DFT results

formula	case	method	vacuum-aligned highest occupied eigenvalue of the initial slab [eV]	lowest unoccupied orbital energy of the unreacted slab on the vacuum scale [eV]	energy of the slab's highest occupied state with respect to vacuum after reaction and desorption of any gaseous byproduct [eV]	post-reaction slab LUMO (vs. vacuum, any volatile product removed) [eV]
α-cristobalite SiO2(101) with 4.9 single silanols per nm²	reaction O-H* + SnBr4 → O-SnBr3* + HBr (first ligand exchange), 1.63 nm² cell	r²SCAN+rVV10	-8.31	-1.60	-7.98	-3.96